Calculations on rhombohedral GdI₃ in R-3, rhombohedral with an estimate of Ce³⁺'s light (r2SCAN+U ΔSCF and a learned potential's force constants, scaled to measurement) yield an estimated Ce³⁺ 5d–4f photoluminescence (PL) energy of 2.84 eV.

With HSE, we obtain for CuTaN2 in Pna21 a total magnetic moment per atom of 0.0 Bohr magnetons per atom.

With r²SCAN, we obtain for the (010) orthorhombic CsZnScTe₃ surface in Cmcm, orthorhombic (remark: may be polar) a surface energy of 0.6 J/m^2.

With r²SCAN, we obtain for Zn5Ga16Sn3SbAs23 in P1 a total magnetic moment per atom of 0.0 Bohr magnetons per atom.

Calculations on KLa2AgTe4 in P2/m with r2SCAN+rVV10 yield a mean atomic volume of 36 Å^3/atom.

Calculations on HfNb2O6 in P42/mnm with r²SCAN yield a mean atomic volume of 12 Å^3/atom.

With r²SCAN, we obtain for monoclinic Ca₃Pb₆Sb₆H in Cm, monoclinic (no spin) a formation energy of -0.4 eV per atom.

With r²SCAN, we obtain for the (10-1) monoclinic Y₄Ga₂O₉ surface in P2₁/c, monoclinic (remark: on (10−1), nearest to Ga and O) a ΔE‡_diss(H₂*, r²SCAN) of 0.11 eV and a r²SCAN transition state energy for dissociative chemisorption of H₂ of -0.05 eV.

Calculations on rhombohedral LiHF₂ in R-3m, rhombohedral with r²SCAN yield a total magnetic moment per atom of 0.0 Bohr magnetons per atom.

With r²SCAN, we obtain for TaW4Pb in P4/nmm a theoretical density of 16.77 g/cm3, a cohesive energy of 6.99 eV per atom and a Fermi-level density of states of 0.585 per eV per atom.

Calculations on monoclinic MoRe₁₆OsAs₄₂ in Cm, monoclinic with r2SCAN+rVV10 yield an E_hull (compound itself excluded from the hull) of 29 meV per atom and a Fermi-level density of states of 0.27 per eV per atom.

Calculations on the (01-12) rhombohedral LaSc(BO₃)₂ surface in R-3, rhombohedral (against: SiC) with band alignment (HSE06, as a correction to r2SCAN) yield a HSE06 electron injection barrier from cubic SiC of 2.32 eV, a HSE06 valence band offset (hole barrier) from cubic SiC of 2.12 eV and a HSE06 limiting barrier height for carriers from cubic SiC at the most stable facet of 2.12 eV.

With HSE, we obtain for tetragonal CaSnN₂ in I4₁/amd, tetragonal a mean atomic volume of 13 Å^3/atom.

Calculations on monoclinic MgBe₂(PO₄)₂ in C2/c, monoclinic with r2SCAN+U, scaled to measurement yield a photoluminescence (PL) emission energy of divalent manganese from r2SCAN with a Hubbard U correction of 2.34 eV.

Calculations on monoclinic GaAsO₄ in P2₁/c, monoclinic with r2SCAN+rVV10 yield a vertical energy gap from the conduction band edge to the next band up of 2.96 eV, a minimum splitting between the top two valence bands near the VBM of 0.06 eV, a hole effective mass in the lightest direction of 2.27 m₀, a largest principal effective mass of holes of 9.34 m₀, an absolute VBM offset between spin channels of 0.00 eV and a separation ΔE between the top valence band and the next lower band at the hole band edge of 0.15 eV.

Calculations on hexagonal Zr₃Fe₅Al in P6₃/mmc, hexagonal with r²SCAN yield a bulk elastic modulus of 131 GPa.